PBEsol run on Ba3SrPBr5 (space group Imm2, #44) (remark: doubtful: the cell and its end members may not have kept one structure) finished: Sr4PBr5–Ba4PBr5 mixing energy (C2/m endmembers as reference) = -7.295 meV atom⁻¹